Simulation summary

| Crystal | System | Method | Remark | Result |
|---|---|---|---|---|
| amorphous SiO2 dried to 1.4 free OH per nm², with strained Si atoms exposed | reaction SiMe3(NMe2) → SiMe3* + NMe2* (opening one of the surface's Si-O bonds; SiMe3(NMe2) = (dimethylamino)trimethylsilane), cell footprint 1.45 nm², gas pressure set to 10 Pa | transition-state theory on ωB97M-V//r2SCAN+rVV10 | r2SCAN+rVV10 missed its lab check on sticking probabilities; a lower path may exist; an unconfirmed saddle; one patch of a glass that a learned potential made; the slab has a lower form; with estimated vibrations | activation energy for reaction out of the adsorbed state from the Arrhenius equation at 250 °C 0.91 eV; log10[k(250 °C)/s⁻¹] for the adsorbed precursor state reacting 6.0; log10 kr (reverse reaction, kr in s⁻¹) at 250 °C -12.3; log10 of the reaction probability per surface collision at 250 °C 0.0 |
| interstitial O in a-InGaZnO4 at a reduced density of 4.75 g/cm³ | peroxo site, q = 0 geometry: d(O–Zn) = 1.92 Å, d(O–In) = 2.20 Å, d(O′–In) = 2.14 and 2.31 Å | HSE06 (relaxed in HSE06) | a learned potential made the glass; not checked against measurements, and a related check on crystals missed; one site in one model; includes a lasting rearrangement of the glass | charge-state transition level (0/-) under the CBM 0.31 eV; charge-state transition level (0/-) referenced to the VBM 2.51 eV |